## Bi2MnTiO6 (space group R3)
r2SCAN+U results
magnetization M: 0.0 μB per atom

## Cs2TcI6 (space group Fm-3m)
r2SCAN+rVV10 results
magnetization M: 0.0 μB per atom